Computed values

the gas-phase dissociative ionization e⁻ + Hf(NMe2)(OH) → Hf(NMe2) + OH⁺ + 2 e⁻ by PBE0-D3(BJ)//ωB97X-D3(BJ) (remark: not checked against measurements) => thermochemical threshold energy at 0 K 18.44 eV
O-covered Ir(111) (1.0 O atoms per nm² on the terrace), etch step *IrO2 + *O → IrO3(g) (the Ir is an adatom, and takes O from the terrace), 1.02 nm² cell by r²SCAN+rVV10 => zero-point correction to the activation barrier -0.02 eV
Ru (0001), bare, reaction [C4H10O3P]* + HfI4 → I* + [C4H10O3P]HfI3* at a full inhibitor layer of butylphosphonic acid (bound by BuPO3H2 → PC4H10O3* + ½ H2; 5.7 per nm²), less one molecule per cell,, 1.57 nm² cell, gas at 10 Pa by transition-state theory on rev-vdW-DF2//r²SCAN+rVV10 (remark: not checked against measurements; a chelated product may be lower; from a constrained structure, not a true saddle; includes a rearrangement of the surface; the reference layer relaxed to a lower form; the top may be a constrained point on the way into the layer; with estimated vibrations) => log10 of the net rate per site in s⁻¹, ignoring competing reactions (150 °C) -14.2, log10 of the net rate per site in s⁻¹, ignoring competing reactions (250 °C) -11.6, log10 of the net rate per site in s⁻¹, ignoring competing reactions (350 °C) -9.9
titanium-doped ZrO2 in the polar Pca2_1 phase, Ti on 12.5% of cation sites, (001) film at 0% biaxial strain, one quasi-random Zr28Ti4O64 cell, single domain, axis 1 the long one and 3 along the polarization as counted from fluorite by PBEsol (remark: not checked against measurements) => elastic constant C44 74 GPa, elastic constant C55 66 GPa, elastic constant C66 109 GPa
polar orthorhombic (Pca21) HfO2 with Y on 6.25% of the cation sites and F on 3.12% of the anion sites, stress-free, one quasi-random Hf30Y2O62F2 cell, single domain, axis 1 the long one and 3 along the polarization as counted from fluorite by LDA (remark: not checked against measurements) => elastic constant C11 413 GPa, elastic constant C22 405 GPa, elastic constant C33 393 GPa, elastic constant C23 139 GPa, elastic constant C13 132 GPa, elastic constant C12 168 GPa
amorphous 3:1:1 indium-gallium-zinc oxide, In atom (bonded to 6 O; 3.38 Å from the defect) at an O vacancy holding two H (charge 0; as two H on metals; the missing O was bonded to 1 In and 3 Zn; nearest metals Zn at 1.9 Å, Zn at 2.1 Å, In at 2.1 Å, Zn at 2.8 Å and Zn at 3.3 Å) by HSE06 on r²SCAN geometries (remark: such values missed their lab check, which had only other elements; a learned potential made the glass) => quadrupole coupling C_Q of ¹¹⁵In 183 MHz
t-HfO2:Ca (P42/nmc) with 3.12% Ca on the cation sublattice and 1.56% charge-compensating V_O on the O sublattice, clamped to the polar phase's (111) plane at -2% biaxial strain, in its own lowest orientation, one quasi-random Hf31CaO63 cell by HSE06 on r²SCAN+rVV10 geometries (remark: the same calculation in r2SCAN+rVV10 missed its lab check; the tetragonal cell is distorted, and is tetragonal only on average) => energy relative to the polar Pca21 film 2.8 meV per formula unit
CHNH(ads) → CNH(ads) + H(ads) on Si-terminated tetragonal WSi2(112) by rev-vdW-DF2 (remark: this method missed its lab check; the surface itself rearranges; the barrier may be too low, as DFT didn't follow the whole path) => activation barrier from the adsorbed reactant 1.09 eV
freestanding (001)-oriented antipolar Pbca ZrO2 thin film with a thickness of 6 cation layers, indexed on a 10.1 × 5.3 × 5.1 Å cell, with 5 H2O taken up on each face per 53 Å² cell by PBEsol on r²SCAN+rVV10 geometries (remark: not checked against measurements; some molecules are loosely bound and turn easily; sensitive to the arrangement of H) => magnitude of the difference between its faces' vacuum levels 1.01 eV
the gas-phase ion-pair formation e⁻ + Bi(NH2)3 → Bi(NH2)2⁺ + NH2⁻ + e⁻ by CCSD(T)//ωB97X-D3(BJ) (remark: not checked against measurements) => thermochemical threshold energy at 0 K 8.34 eV
gaseous CoH⁻, quartet, anion of: cobalt monohydride by ωB97X-D3(BJ) (remark: a ground state's spin is unsure) => Co-H distance 1.641 Å
gas-phase ligand exchange Pt(MeCp)(CH3)3 + SiH2Cl2 → PtH(MeCp)(CH3)2 + SiHCl2CH3 by ωB97X-D3(BJ) => activation entropy at 298 K and 1 bar (from separated reactants, singlet path) -199.4 J/(mol K), zero-point contribution to the activation enthalpy (from separated reactants, singlet path) 4.3 kJ/mol
trisilylamine adsorbed on bare Si0.5Ge0.5(100), with buckled dimers (p(2×2)), coverage 0.82 per nm², intact by r²SCAN+rVV10 (remark: one random arrangement of the alloy; at best metastable, as a reacted form is lower in r2SCAN+rVV10) => net Bader charge on the adsorbate -0.14 e, vacuum level shift on adsorption -0.85 eV
CF2 on clean NiAl(110), coverage 1.08 per nm², reacted: split into CF (on Al and Ni) and F (on Al), 1 C-F bond opened by r²SCAN+rVV10 (remark: this method missed its lab check; other products may be lower) => reactive adsorption energy from the gas (negative if exothermic) -3.45 eV
the gas-phase silylation ZnCl2 + SiHCl3 → Zn(SiCl3)Cl + HCl by ωB97X-D3(BJ) => Zn-Si distance (new bond in the first product) 2.33 Å, Zn-Si Mayer bond order (new bond in the first product) 0.90, Hirshfeld charge on the Zn in the first product 0.45 e, H-Cl distance (new bond in the second product) 1.28 Å, H-Cl Mayer bond order (new bond in the second product) 0.99
otherwise hydrogen-saturated 2×1 silicon (001) surface, band of the Ge-B stretch of BH2 bonded to Ge and Si (mixed with the Si-B stretch of BH2 bonded to Ge and Si; motion of the slab's own bonds; one mode per cell) at the reacting site after the step B2H6(g) → BH3* + BH3(g) (at the two atoms of one dimer (bare Si and bare Ge)), 2.4 nm² cell by PBEsol (remark: the product may have lower forms) => harmonic wavenumber 501 cm-1
W (110), bare, reaction HfCl4 → HfCl3* + Cl* at a full inhibitor layer of diethyl sulfide (bound by Et2S → C2H5S* + C2H5*; 2.7 per nm²), 1.48 nm² cell by r²SCAN+rVV10 => Bader charge of the reacting W atom at the transition state 0.38 e, Bader charge of the reacting Hf atom at the transition state 2.10 e, Bader charge of the reacting Cl atom at the transition state -0.65 e
hydroxylated cubic bixbyite In2O3(111) (3.4 bridging OH/nm²), N atom (in C9H24HfN3; bonded to 2 C and Hf; accepting an H bond from O) of the adsorbed product of the step O-H* + Hf(NEtMe)4 → O-Hf(NEtMe)3* + HNEtMe, coverage 0.56 per nm² by r²SCAN+rVV10 (remark: the product may have lower forms) => shortest bond length N-C 1.46 Å, longest bond length N-C 1.47 Å, bond length N-Hf 2.15 Å, hydrogen-bond length from H to its acceptor (accepted from O) 1.68 Å, height above the adsorbate-free surface's top heavy atom 1.9 Å
gas-phase reaction S(OEt)2 → S(OEt) + OEt by a collision-limit estimate on CCSD(T)//PBE0-D3(BJ) (remark: not checked against measurements) => log10 of an upper bound on the high-pressure rate constant in s⁻¹ (200 °C) -9.4, log10 of an upper bound on the high-pressure rate constant in s⁻¹ (300 °C) -4.2, log10 of an upper bound on the high-pressure rate constant in s⁻¹ (400 °C) -0.5
cadmium-doped wurtzite ZnO (50% of cation sites), stress-free, one quasi-random Zn24Cd24O48 cell by HSE06 (remark: not checked against measurements) => longitudinal sound speed along c at open circuit 5.31 km/s
hydroxylated monoclinic HfO2(-111), with 2.3 terminal OH and 2.3 bridging OH per nm², band of the bend of OH bonded to two Hf (the 3rd highest in wavenumber of 5 such; one mode per cell) at the reacting site after the step O-H* + HfCl4 → O-HfCl3* + HCl, 1.3 nm² cell by PBEsol (remark: such values missed their lab check in r2SCAN+rVV10; the product may have lower forms) => harmonic wavenumber 733 cm-1
magnesium–rhenium neutral-atom pair in isolation, lowest electronic state found, relative to the separate atoms by scalar-relativistic ωB97M-V (remark: not checked against measurements) => interaction energy (0.6 Å apart) 715.5 eV, interaction energy (0.7 Å apart) 418.8 eV, interaction energy (0.8 Å apart) 261.4 eV
aqueous cleavage of the Si-P bond of SiH2(OH)-PH2 (a cluster model of phosphorus-doped silicon) by OH⁻, 3 further explicit waters, etchant at 1 mol/L, associative path by r²SCAN-D4/SMD//B3LYP-D4 (remark: this method missed its lab check) => Gibbs energy of the product complex relative to the separated reactants (25 °C) -75.9 kJ/mol
HfOF2 in amorphous form, reaction HfCl2* + F* + SiCl4(g) → HfCl3* + SiFCl3(g) at a top Hf atom (originally bonded to 6 F), 1.39 nm² cell by RPBE//r²SCAN+rVV10 (remark: not checked against measurements; one site of one small amorphous model) => reaction energy of the ligand's uptake 0.12 eV